| formula | case | method | remark | Arrhenius activation energy of the reaction from the adsorbed state at 250 °C [eV] | log10(k/s⁻¹) from the adsorbed state at 250 °C |
|---|---|---|---|---|---|
| amorphous HfO2 with 6.7 OH per nm² | reaction O-H* + Si(nPr)Cl3 → O-Si(nPr)Cl2* + HCl (Si(nPr)Cl3 = trichloro(propyl)silane), 1.19 nm² cell, gas at 10 Pa | transition-state theory on optB88-vdW//r2SCAN+rVV10 | r2SCAN+rVV10 missed its lab check on sticking probabilities; a higher saddle may lie on the way; includes a rearrangement of the surface; one patch of a glass that a learned potential made; other bonds change too; the saddle may be that of another motion | 0.35 | 9.8 |